Computed values

At the WC level, CrCo3 (Pm-3m) (on the lattice of CrPd3) shows a magnetic moment of 1.08 Bohr magnetons per atom.

According to DFT-HSE06, D019 Mn3Ge (under uniaxial strain of -0.75% in the [0001] direction) has a magnetic moment of 3.17 Bohr magnetons per atom. As measured, unstrained Mn3Ge (D0_22, I4/mmm) has a saturation moment per atom of 0.23 μB (298 K, composition Mn3.4Ge).

According to PBEsol+SOC, Fe2NiSn (F-43m) has a magnetic moment of 1.28 Bohr magnetons per atom.

At the DFT-HSE06 level, VNiC (P-62m) shows a magnetic moment of 0.33 Bohr magnetons per atom.

At the r²SCAN+rVV10 level, Ni3AgN (Pm-3m) ((001) plane strained biaxially by +3%) shows a magnetic moment of 0.25 Bohr magnetons per atom.

According to rVV10+SOC, Na2RuCl6 (R-3) has a magnetic moment of 0.22 Bohr magnetons per atom.

At the DFT-r2SCAN level, VCr3Se3S3 (P1) (remark: not the ground state) shows a magnetic moment of 1.10 Bohr magnetons per atom.

According to rev-vdW-DF2, Ba2OsBiO6 (R-3) (under uniaxial strain of -0.75% in the [1-100] direction) (remark: not the ground state) has a magnetic moment of 0.30 Bohr magnetons per atom.

At the DFT-r2SCAN level, Ti2Ge2O7 (C2/m) (remark: doubtful: it relaxed to a cell whose proportions differ from the given one's by over 8%) shows a magnetic moment of 0.18 Bohr magnetons per atom.

At the DFT-HSE06 level, L12 FePt3 (Pm-3m) (-1.5% uniaxial strain along [110]) (remark: not the ground state) shows a magnetic moment of 1.33 Bohr magnetons per atom. Measurements on unstrained FePt3 (disordered fcc, Fm-3m) find a saturation moment per atom of 1 μB (disordered by cold working, low temperature).

According to DFT-PBEsol, Mn2Fe2Ni (I4mm) (remark: doubtful) has a magnetic moment of 0.85 Bohr magnetons per atom.

According to DFT-PBEsol, Mn2Fe2HfZrSi4 (C222) (sheared by +1.8% between the [010] and [001] axes) has a magnetic moment of 0.59 Bohr magnetons per atom.

According to DFT (LDA), Mn4C5 (I4/m) has a magnetic moment of 0.38 Bohr magnetons per atom.

At the DFT-HSE06 level, Ba2SrRuO6 (I4/m) ((001) plane strained biaxially by -1%) (remark: not the ground state) shows a magnetic moment of 0.20 Bohr magnetons per atom.

According to DFT-PBEsol, MnNiCu (I4mm) has a magnetic moment of 1.26 Bohr magnetons per atom.

At the MS-PBEl level, MnVFe10 (C2/m) (remark: doubtful) shows a magnetic moment of 1.78 Bohr magnetons per atom.